Computed values

## diamond cubic Si in Fd-3m, Ge on Si's site next to Te on Si's site, charge +1, spin 1/2, about C3v symmetry, nucleus: Si with 4 Si at 2.36 Å, 4.47 Å from the atom with the most spin, mean of 3 alike
r2SCAN on HSE06 geometries results
remark: probably depends on the cell's size; sensitive to the k-mesh; the isotropic part lacks core polarization
A_iso(²⁹Si): -15.3 MHz
anisotropic HF interaction constant b for ²⁹Si (defined by A∥ = a + 2b): 0.12 MHz

## A-La2O3, substitutional silicon on the lanthanum site paired with substitutional strontium on the lanthanum site, charge +1, spin 1/2, about C1 symmetry, nucleus: Si with 4 O at 1.65 to 1.67 Å, part of the defect, 3.4 Å from the atom with the most spin
r2SCAN on HSE06 geometries results
remark: a lower, rearranged state exists; the isotropic part lacks core polarization
A_iso(²⁹Si): 3.86 MHz
anisotropic HF interaction constant b for ²⁹Si (defined by A∥ = a + 2b): -0.42 MHz

## 4H-SiC, substitutional rhodium on the silicon site, 4H polytype, charge -2, spin 3/2, on the hexagonal site of Si, about C3v symmetry, nucleus: Si with 4 C at 1.83 to 1.90 Å, 3.08 Å from the atom with the most spin, mean of 3 alike
HSE06 results
remark: the isotropic part lacks core polarization
A_iso(²⁹Si): -3.31 MHz
anisotropic HF interaction constant b for ²⁹Si (defined by A∥ = a + 2b): 0.18 MHz

## polar orthorhombic HfO2 in Pca21, no. 29, substitutional silicon on the hafnium site paired with substitutional zirconium on the hafnium site, charge +1, spin 1/2, about C1 symmetry, nucleus: Si with 6 O at 1.78 to 1.87 Å, part of the defect, 1.78 Å from the atom with the most spin
r2SCAN on HSE06 geometries results
remark: the electron may be partly the host's own; the isotropic part lacks core polarization
A_iso(²⁹Si): 29.9 MHz
anisotropic HF interaction constant b for ²⁹Si (defined by A∥ = a + 2b): -0.42 MHz

## BN in F-43m, no. 216, substitutional carbon on the boron site paired with substitutional silicon on the boron site, charge +1, spin 1/2, about Cs symmetry, nucleus: Si with 4 N at 1.63 to 1.69 Å, part of the defect, 2.84 Å from the atom with the most spin
r2SCAN on HSE06 geometries results
remark: this charge is never the stable one; the isotropic part lacks core polarization
A_iso(²⁹Si): 6.37 MHz
anisotropic HF interaction constant b for ²⁹Si (defined by A∥ = a + 2b): 0.61 MHz

## hafnon (HfSiO4), substitutional nitrogen on the oxygen site paired with a silicon-on-hafnium antisite defect, charge 0, spin 1/2, about Cs symmetry, nucleus: Si with 5 O at 1.80 to 2.00 Å, 1 N at 1.93 Å and 1 Si at 2.61 Å, part of the defect, 1.93 Å from the atom with the most spin
PBEsol on HSE06 geometries results
remark: the isotropic part lacks core polarization
A_iso(²⁹Si): 41.0 MHz
anisotropic HF interaction constant b for ²⁹Si (defined by A∥ = a + 2b): 0.95 MHz

## α-quartz SiO2 in P3221, no. 154, substitutional boron on the silicon site paired with sodium in an interstitial position, charge +1, spin 1/2, about C1 symmetry, nucleus: Si with 4 O at 1.59 to 1.67 Å, 1.67 Å from the atom with the most spin
PBEsol on HSE06 geometries results
remark: not fully relaxed; the isotropic part lacks core polarization
A_iso(²⁹Si): 34.3 MHz
anisotropic HF interaction constant b for ²⁹Si (defined by A∥ = a + 2b): -0.71 MHz

## zinc-blende SiGe in F-43m, Ag on Si's site, an ordered alloy, charge -2, spin 1/2, about C1 symmetry, nucleus: Si with 4 Ge at 2.40 to 2.41 Å, 6.01 Å from the atom with the most spin
HSE06 results
remark: the isotropic part lacks core polarization
A_iso(²⁹Si): -25.9 MHz
anisotropic HF interaction constant b for ²⁹Si (defined by A∥ = a + 2b): -4.09 MHz

## beta-Si3N4 in P63/m, B on Si's site next to Ge on Si's site, charge 0, spin 1/2, about Cs symmetry, nucleus: Si with 4 N at 1.72 to 1.74 Å, 3.5 Å from the atom with the most spin, mean of 2 alike
HSE06 results
remark: the isotropic part lacks core polarization
A_iso(²⁹Si): 3.84 MHz
anisotropic HF interaction constant b for ²⁹Si (defined by A∥ = a + 2b): -0.41 MHz

## rutile GeO2 in P42/mnm, N on O's site next to Si on Ge's site, charge 0, spin 1/2, about C2v symmetry, nucleus: Si with 5 O at 1.80 to 1.81 Å and 1 N at 1.89 Å, part of the defect, 1.89 Å from the atom with the most spin
HSE06 results
remark: the isotropic part lacks core polarization
A_iso(²⁹Si): 27.6 MHz
anisotropic HF interaction constant b for ²⁹Si (defined by A∥ = a + 2b): -0.05 MHz

## zinc-blende GaP in F-43m, no. 216, substitutional silicon on the gallium site paired with a phosphorus monovacancy, charge +1, spin 1/2, about Cs symmetry, nucleus: Si with 3 P at 2.29 Å, part of the defect and with the most spin
PBEsol on HSE06 geometries results
remark: this charge is never the stable one; the isotropic part lacks core polarization
A_iso(²⁹Si): -550 MHz
anisotropic HF interaction constant b for ²⁹Si (defined by A∥ = a + 2b): -31.2 MHz

## theta-Al2O3 in C2/m, Si on Al's site next to a vacancy of O, charge 0, spin 1/2, on the Al site with 4 O at a mean 1.77 Å and the O site with 3 Al at a mean 1.79 Å, about C1 symmetry, nucleus: Si with 3 O at 1.70 to 1.75 Å and 1 Al at 2.45 Å, part of the defect, 3.27 Å from the atom with the most spin
DD-PBE0 on HSE06 geometries results
remark: the isotropic part lacks core polarization
A_iso(²⁹Si): -397 MHz
anisotropic HF interaction constant b for ²⁹Si (defined by A∥ = a + 2b): -23.2 MHz

## Si2N2O in Cmc21, no. 36, substitutional nickel on the silicon site, charge -2, spin 1, about C1 symmetry, nucleus: Si with 1 O at 1.65 Å and 3 N at 1.65 to 1.76 Å, 2.99 Å from the atom with the most spin
PBEsol on HSE06 geometries results
remark: the isotropic part lacks core polarization
A_iso(²⁹Si): 2.48 MHz
anisotropic HF interaction constant b for ²⁹Si (defined by A∥ = a + 2b): -0.35 MHz

## monoclinic ZrO2, substitutional silicon on the zirconium site paired with substitutional strontium on the zirconium site, charge -1, spin 1/2, about C1 symmetry, nucleus: Si with 4 O at 1.62 to 1.69 Å, part of the defect, 3.07 Å from the atom with the most spin
r2SCAN on HSE06 geometries results
remark: this charge is never the stable one; the isotropic part lacks core polarization
A_iso(²⁹Si): 12.9 MHz
anisotropic HF interaction constant b for ²⁹Si (defined by A∥ = a + 2b): -0.43 MHz